formula & space group & case & method & ²⁷Al nuclear quadrupole coupling constant (NQCC) [MHz] & site spin magnetisation (Voronoi-cell integration) [electrons] \\
\hline
wurtzite AlN & P63mc & Fe on Al's site, charge -1, spin 2, about Cs symmetry, nucleus: Al with 4 N at 1.84 to 1.91 Å, 3.1 Å from the atom with the most spin, mean of 2 alike & r2SCAN on HSE06 geometries & -4.16 & 0.010 \\
alpha-Al2O3 & R-3c & vanadium (V, which isn't a vacancy) on Al's site, charge 0, spin 1, about C3 symmetry, nucleus: Al with 6 O at 1.85 to 1.97 Å, 2.81 Å from the atom with the most spin, mean of 3 alike & PBEsol on HSE06 geometries & 1.57 & 0.003 \\